Calculated properties

When the reaction Ru(dmbd)(CO)3 → Ru(dmbd)(CO)2* + CO (Ru(dmbd)(CO)3 = tricarbonyl(2,3-dimethylbutadiene)ruthenium) on amorphous HfO2 with 6.7 F per nm² (1.19 nm² cell, gas at 10 Pa) is calculated with transition-state theory on ωB97M-V//r2SCAN+rVV10 (remark: r2SCAN+rVV10 missed its lab check on sticking probabilities; one patch of a glass that a learned potential made; the slab has a lower form), the log10 of the site-normalized net reaction rate in s⁻¹ at 150 °C, with competing channels neglected is -3.1, the log10 of the site-normalized net reaction rate in s⁻¹ at 250 °C, with competing channels neglected is -2.9, the log10 of the site-normalized net reaction rate in s⁻¹ at 350 °C, with competing channels neglected is -2.7 and the log10 of the site-normalized net reaction rate in s⁻¹ at 450 °C, with competing channels neglected is -2.5.
We ran transition-state theory on r2SCAN+rVV10 on the reaction Ru(tmm)(CO)3 → Ru(tmm)(CO)2* + CO* (Ru(tmm)(CO)3 = tricarbonyl(trimethylenemethane)ruthenium) at a full inhibitor layer of pinacolborane (bound by HBpin → HBpin*; 2.2 per nm²) on pristine TiN(100) (1.78 nm² supercell, gas pressure 10 Pa) (remark: not checked against measurements; from a constrained structure, not a true saddle; with estimated vibrations) and found that its Arrhenius activation energy for reaction from the adsorbed state (250 °C) is 1.19 eV, its log10 of the first-order pre-exponential factor for reaction of the adsorbed species in s⁻¹ at 250 °C is 11.3, its log10 of the rate constant from the adsorbed state in s⁻¹ at 250 °C is -0.2, its log10 of the reverse rate constant in s⁻¹ at 250 °C is 8.4 and its log10 of the site-normalized forward reaction rate in s⁻¹ at 250 °C, treating the reaction as irreversible is -10.7.
When bis(cyclopentadienyl)ruthenium adsorbed on amorphous SiO2 with 4.1 F per nm² (1.45 nm² cell, gas at 10 Pa) is calculated with transition-state theory on optB88-vdW//r2SCAN+rVV10 (remark: not checked against measurements; one patch of a glass that a learned potential made; the slab has a lower form), the log10 of the equilibrium fractional coverage of the molecular (non-dissociated) precursor state at 250 °C, ignoring its reactions is -5.3.